Calculated properties

PBE+U predicts that rutile NiF2 [P42/mnm] has a maximum local spin moment of 1.810 μB. In the lab, NiF2 (P42/mnm) shows an ordered moment of 2 μB (tetragonal, for Ni, 23 K).
r2SCAN+rVV10 gives an atomically thin sheet of ordered VS₁.₅Se₀.₅ (biaxial strain ε_∥ = +4%) a maximum local spin moment of 1.161 μB.
PBE+U predicts that Mg2Nb2VO8 [C2/c] has a maximum local spin moment of 2.620 μB.
PBE+U predicts that GdMoC2 [Pnma] has a maximum local spin moment of 6.880 μB.
PBE+U predicts that Gd2Os3Ga8Al2 [P4/mbm] has a maximum local spin moment of 6.900 μB.
r²SCAN predicts that Ba₂NiB₂O₆ [C2/m, monoclinic] has a maximum local spin moment of 1.730 μB.
PBE gives VNiSn [Cmcm] a maximum local spin moment of 1.720 μB.
r2SCAN0 gives VF₂ [P4₂/mnm, tetragonal] a maximum local spin moment of 2.738 μB.
LDA predicts that AgCrO₂ [C2/m, monoclinic] (under biaxial strain of +1.5% in the (010) plane, other dimensions fixed) has a maximum local spin moment of 2.837 μB.
PBE predicts that Mo₃Fe₃B [Fd3̄m, cubic] has a maximum local spin moment of 0.980 μB.
PBE gives CdMnS₂ [Cm, monoclinic] (with the lattice vectors of CdZnS₂) a maximum local spin moment of 4.142 μB.
PBE gives TaRuCoTi [P4mm, tetragonal] (remark: doubtful) a maximum local spin moment of 1.299 μB, a ħω_p,c of 3.909 eV and a c-axis resistivity scaling figure of merit (ρ_0λ) of 13.28 10⁻¹⁶ Ω m².